Simulation summary

With HSE, we obtain for the (100) Hf2AlSi2 surface [Immm, orthorhombic] (slab thickness = 5.7 Å) a WF of 4.37 eV.
Calculations on a neutral hafnium vacancy (V_Hf) (14-fold site) in Hf2Zr2O [P4/mmm, tetragonal] (relative to the pure elements, supercell of 40 atoms) with PET-OMat-S (machine-learned potential) yield a formation energy E_f of 2.15 eV.
With r2SCAN+D3(BJ), we obtain for the (100) BeAg2SnS4 surface [I-4, tetragonal] (slab thickness = 5.6 Å) a computed E_gap of 2.34 eV.
Calculations on a neutral rhodium vacancy (V_Rh) in BaPdRhGe2 [I-4m2, tetragonal] (25 atoms per supercell) with r²SCAN yield a density of states N(E) averaged over approximately E_F ± 0.4 eV of 0.470 states/eV per atom.
With GGA-PBEsol, we obtain for a (101)-oriented film of Zr3Fe2Au (~9 Å thick, indexed on the ordered crystal's axes, outermost Fe replaced by Mn) a density of states N(E) averaged over approximately E_F ± 0.2 eV of 1.067 states/eV per atom, an electron spin polarization in an energy window around E_F of 0.24 % and a highest spin moment of any atom of 3.534 μB.
Calculations on Cl substituting for Se (site 2 of 2) in Y5SbSe4 [C2/m] (1 in 20) with r²SCAN (remark: doubtful) yield a substitutional energy of 1.36 eV.
Calculations on Al5NAs4 [Cm] with GGA-PBEsol yield a softest optical mode frequency at q = 0 (negative if unstable) of 77.90 1/cm.
Calculations on a neutral silicon vacancy (V_Si) (site 7 of 10) in SnSi10C [Pm, monoclinic] (48 atoms per supercell) with HSE yield a computed electronic gap between occupied and empty levels of 0.000 eV.
Calculations on a neutral hydrogen interstitial defect (H_i) in TaMoS4 [R3m, rhombohedral] (24 atoms per supercell) with r2SCAN+D3(BJ) yield a density of states N(E) averaged over approximately E_F ± 0.4 eV of 0.234 states/eV per atom.
With TASK, we obtain for the (110) surface of RhPd5 [P4/mmm] (3.9 Å film) a WF of 4.51 eV.
With LMBJ, we obtain for Ca2GeS4 [Fddd] a conduction-band effective mass of 0.69 mₑ.
Calculations on the (110) surface of Heusler ZrNi2In [Fm-3m] (6.6 Å film) with r²SCAN yield a WF of 3.95 eV.